Simulation summary

DFT (PBE) predicts that a free-standing 2D crystal of GaIn5Te6 (remark: doubtful: it includes the strain energy of another functional's geometry) has an energy of mixing from GaTe and InTe as such sheets of 5.384 meV/atom.
r2SCAN meta-GGA predicts that a free-standing 2D crystal of GaInTe2 (remark: doubtful: the cell and its end members may not have kept one structure) has an energy of mixing from GaTe and InTe as such sheets of 9.641 meV/atom.